Q: What does DFT-PBEsol give for barium at the lanthanum position (Ba_La) in Ru₃LaSi₂ (P6/mmm) (1-in-6 replacement)?
A: The lattice constant a is 5.913 angstrom, the lattice parameter c is 3.274 angstrom, the ⟨d⟩ from the doped site to its 20 NNs is 3.416 angstrom and the change in average atomic volume is 1.155 %.

Task: estimate the optB86b-vdW result for an ultrathin sheet of WSeTe (Imm2) (number of layers: 1).
Answer: computed electronic band gap 1.18 eV

Task: estimate the vdW-DF-C09 result for a neutral titanium monovacancy (V_Ti) (site 2 of 3) in Ti₅HfN₆ (C2/m) (relative to the pure elements, supercell of 24 atoms) (remark: doubtful: it includes the strain energy of another functional's geometry).
Answer: defect formation enthalpy ΔHf 4.20 eV

Task: estimate the DFT-PBEsol result for SrIr2 (Fd-3m) (remark: doubtful: the average over energy may be far from the value at the Fermi level itself, and can even change the other way).
Answer: DOS within ~0.4 eV of EF 0.958 states/eV per atom

Task: estimate the PET-OMat-S (machine-learned potential) result for the (0001) surface plane of alpha-Ga₂O₃ (R-3c) (slab thickness = 4.5 Å).
Answer: surface energy σ 0.99 J/m^2

Task: estimate the bond-order (force field) result for the (11-20) surface plane of wurtzite CdSe (slab thickness = 8.6 Å).
Answer: surface energy σ 0.74 J/m^2

Q: What does DFT-PBEsol give for GeSi₂ (Cm)?
A: The lattice constant a is 6.741 angstrom, the unit cell dimension b is 11.68 angstrom, the lattice parameter c is 6.738 angstrom and the β (conventional cell) is 109.5 deg.

Q: What does DFT-r2SCAN give for a neutral aluminum monovacancy (V_Al) (site 2 of 6) in ordered AlP₀.₅As₀.₅ (Pm) (24 atoms per supercell) (remark: doubtful: the cell, or its vacuum, may be too small for this result)?
A: The net spin magnetic moment per cell is 0.998 Bohr magnetons and the max. atomic spin moment ms is 0.226 Bohr magnetons.

Task: estimate the PBE+D3 result for the (11-20) surface plane of ordered HgS₀.₅Te₀.₅ (R3m) (slab thickness = 4.3 Å).
Answer: E_vac − E_CBM 3.81 eV

Q: What does DFT-PBEsol give for strontium at the barium position (Sr_Ba) in Fe₂BaPAs (I4mm) (1-in-5 replacement)?
A: The ΔE_sub is 0.17 eV.

Task: estimate the MACE-MPA-0 (machine-learned potential) result for a neutral zinc monovacancy (V_Zn) (site 4 of 4) in ordered Mg₀.₂Zn₀.₈S₀.₈Se₀.₂ (Cm) (relative to the pure elements, supercell of 30 atoms).
Answer: defect formation enthalpy ΔHf 3.76 eV

Task: estimate the DFT-PBEsol result for Ag₅Mg₃ (C222).
Answer: mean atomic volume 17.3 Å³/atom

Q: What does DFT-PBE give for ordered Ta₀.₅Nb₀.₅SeTe (P-6m2) (remark: doubtful: it includes the strain energy of another functional's geometry)?
A: The heat of formation is -0.54 eV atom⁻¹.

Q: What does DFT-r2SCAN give for nitrogen at the oxygen position (N_O) in HfOTe (P3m1) (25% N-doped)?
A: The DOS within ~0.4 eV of EF is 0.129 states/eV per atom.

Task: estimate the DFT-PBEsol result for the (11-20) surface plane of ordered Hg₀.₅Zn₀.₅S (P3m1) (slab thickness = 7.9 Å).
Answer: surface energy σ 0.26 J/m^2

Q: What does DFT-PBEsol give for thallium at the germanium position (Tl_Ge) in a sheet of GeSe (12.5% Tl-doped) (remark: doubtful)?
A: The electron work function is 4.36 eV.

Q: What does PBE+D3(BJ) give for an ultrathin sheet of Sn₃TiS₇Se (Cm) (2-layer)?
A: The E_vac − E_VBM is 6.41 eV.

Task: estimate the DFT-PBEsol result for Li substituting for Cu in NiCuAl3 (P-3m1) (1 in 6).
Answer: ΔE_sub 0.76 eV

Task: estimate the SevenNet-l3i5 (machine-learned potential) result for N substituting for O (next to 1 Ga and 3 Zn) in InGaZnO4 (R3m) (1 in 16).
Answer: ΔE_sub 4.34 eV

Task: estimate the LAK result for the (0001) surface plane of alpha-quartz SiO₂ (P3₂21) (slab thickness = 5.5 Å).
Answer: E_vac − E_VBM 8.67 eV
When SiO2 (amorphous) is measured, the ionisation energy is 9.4 eV.

Q: What does DFT-PBE give for antifluorite Li₂O?
A: The lattice constant a is 4.627 angstrom.
In experiments on Li2O (Fm-3m), a = 4.628 Å (antifluorite).

Task: estimate the DFT-r2SCAN result for Ga substituting for Si in Co3NiSi8 (Pm-3m) (1 in 16).
Answer: ΔE_sub 0.61 eV

Q: What does DFT-PBEsol give for In substituting for Mn (site 3 of 3) in Cd2Mn3Te5 (Cm) (1 in 9) (remark: not the ground state)?
A: The net spin magnetic moment per cell is 39 Bohr magnetons and the max. atomic spin moment ms is 4.291 Bohr magnetons.

Q: What does DFT-PBEsol give for the (100) surface of Ni2GaAs (Pmn21) (6.9 Å film)?
A: The surface energy σ is 1.53 J/m^2.